First-principles data

When orthorhombic Ta₂NbMoSe₈ (Imm2, no. 44) ((010)-plane biaxial strain: +3.6%) is calculated with PBE+D3(BJ), the cell volume per atom is 22.1 Å^3/atom.
We ran PET-OMat-S (machine-learned potential) on tetragonal MnFeNi₂ (I4̄m2, no. 119) and found that its cell volume per atom is 11.0 Å^3/atom.